Simulation summary

| Formula | Symmetry | Case | Theory | Result |
|---|---|---|---|---|
| GeSSe | #156 | ε_[1-100] = +0.5%, uniaxial | PBE+D3(BJ) | total energy per atom referenced to zero strain 0.195 meV/atom; uniaxial stress (tension positive) 0.609 GPa |
| ScAl3C3 | P63/mmc | +0.75% biaxial strain in the (0001) plane | DFT (PBEsol) | total energy per atom referenced to zero strain 1.498 meV/atom; average in-plane stress (σ_xx + σ_yy)/2 (tensile > 0) 3.302 GPa |